Task: estimate the r2SCAN result for zinc-blende-type ZnO alloyed with Li and Ga at cation fractions of 25% and 25%, respectively (zero stress, one Zn24Li12Ga12O48 special quasirandom structure (SQS)) (remark: not checked against measurements).
Answer: a lattice parameter 4.493 angstrom

Q: What does HSE06-D3(BJ)//r²SCAN+rVV10 give for the etch step (*N)2(*NH)SiCl + HF(g) + H2O(g) → (*N)2(*NH)SiF + HCl(g) + H2O(g) (HF replacing Cl, with H2O as the proton's relay) on β-Si3N4(0001) with 6.0 Cl and 6.0 NH per nm² (1.50 nm² cell) (remark: one edge is a state of the slab's back)?
A: The slab LUMO energy vs. vacuum after reaction, with any gas-phase product removed is -2.09 eV.

Task: estimate the rev-vdW-DF2 result for C2 adsorbed on Ru/Si-terminated CsCl-type RuSi(110) precovered with 12.3 Si per nm² (surface cell area 0.97 nm²) (remark: this method missed its lab check on clean surfaces; the surface itself rearranges).
Answer: ΔE_form (ref. CH4(g) and H2(g)) 3.85 eV and coverage-induced change in adsorption energy from the clean surface (positive if weaker) -0.47 eV

Task: estimate the HSE06 result for S on Si's site next to Sb on Si's site in diamond cubic Si (Fd-3m) (charge 0, spin 1/2, about C3v symmetry, nucleus: Si with 4 Si at 2.36 to 2.37 Å, 5.87 Å from the atom with the most spin, mean of 6 alike) (remark: the cell is far too small for this state; the isotropic part lacks core polarization).
Answer: ²⁹Si A-tensor principal component of least magnitude -20.0 MHz, ²⁹Si A-tensor principal component of second-largest magnitude -20.4 MHz and ²⁹Si A-tensor eigenvalue of greatest magnitude -21.6 MHz

Task: estimate the harmonic transition-state theory on r²SCAN+rVV10//rev-vdW-DF2 result for dissociation of adsorbed SiHOC(CH3)(CHC(CH3)(O)) into adsorbed acetylacetonate (acac) and adsorbed SiH on the Co/Si-terminated (110) surface of CoSi2 (acac: acetylacetonate) (remark: the same calculation in rev-vdW-DF2 missed its lab check on barriers; the surface itself rearranges; only an estimate, as no saddle converged).
Answer: log10 of the forward rate coefficient in s⁻¹ at 200 °C 7.0, log10 of the forward rate coefficient in s⁻¹ at 300 °C 7.9, log10 of the forward rate coefficient in s⁻¹ at 400 °C 8.6 and log10 of the reverse rate constant in s⁻¹ at 300 °C, per site at unit coverages 4.7

Q: What does r2SCAN give for a Si vacancy near the interface of HfSiO4 on Si(001) (1.8 Å into the Si from interface 1, the upper (001) face of Si against HfSiO4, at a site bonded to 4 Si) (remark: one site in one model; a nearby site is lower; a lower state of another sort isn't counted; the defect moves or rebonds away from this site; includes a wider rearrangement of the stack; the same calculation in HSE06 missed its lab check)?
A: The Hubbard U of the defect level, U_eff, with q = +1 as the middle charge state is 0.63 eV.

Q: What does r²SCAN ΔSCF on r²SCAN+rVV10 geometries give for a surface Ti atom (bonded to 5 N, and to Cl of the adsorbate; level with the adsorbate-free surface's top heavy atom; one of 5 alike) beside the adsorbed product of the step WCl5 → WCl4* + Cl* on bare TiN(100) (coverage 0.86 per nm²) (remark: its lab check passed, but had no case like this; may be in another magnetic state; the product may have lower forms)?
A: The Ti 2p3/2 CLS relative to the substrate component is 0.12 eV, the ΔBE_initial(Ti 2p3/2) vs. substrate peak is 0.32 eV and the final-state contribution to the Ti 2p3/2 core-level shift relative to the substrate peak is -0.20 eV.

Task: estimate the r²SCAN+rVV10 result for a shorted FeCAP made of (001)-oriented Pca21 HfO2 and W(110) electrodes (8 cation planes thick, bcc W strained to fit the film, abrupt single-domain model, polarization counted from cubic fluorite, with 1 O added for each outermost cation at its top interface, polarized away from the top interface) (remark: not checked against measurements).
Answer: top-interface CBO shift from the stoichiometric-interface value 0.26 eV

Task: estimate the HISS result for an Al vacancy near the interface of Al2O3 on Al0.25Ga0.75N(0001) (4.1 Å into the Al0.25Ga0.75N from interface 2, the N face, (000-1), of Al0.25Ga0.75N against Al2O3, at a site bonded to 4 N) (remark: one site in one model; the same calculation in HSE06 missed its lab check).
Answer: Hubbard U of the defect level, U_eff, with q = -1 as the middle charge state 0.54 eV and Hubbard U of the defect level, U_eff, with q = -2 as the middle charge state 0.43 eV

Task: estimate the PBE0-D3(BJ) on r²SCAN+rVV10 geometries result for the reaction Ga-O + HF → Ga-F + H-O of one molecule with one Ga-O bond in glassy Ga2O3 (local geometry of one bond selected for a low transition state: length 1.84 Å, Ga–O–Ga angles involving it 94° and 118°, 4 O nearest neighbours at the attacked Ga, 3 Ga at the leaving O) (remark: a learned potential made the glass; the attacked bond doesn't fully break).
Answer: computed supercell bandgap at the Γ point in the transition state 4.64 eV and computed E_g(Γ) of the product cell 4.59 eV

Q: What does RPBE//rev-vdW-DF2 give for the reaction SiHBr3* → SiHBr2* + Br* on Si-terminated HfSi(210) (axes b < c < a) (remark: the barrier may be too low, as DFT didn't follow the whole path; it probably has a faster way to split)?
A: The barrier height from the adsorbed reactant to the transition state is 0.03 eV and the apparent activation energy relative to the gas-phase reactant is -0.74 eV.

Task: estimate the PBEsol result for ZrO2 in the tetragonal P42/nmc structure with Al replacing 3.12% of the cations and H replacing 1.56% of the anions (zero stress, one Zr31AlO63H special quasirandom structure (SQS)) (remark: not checked against measurements).
Answer: mean electronic dielectric constant 5.55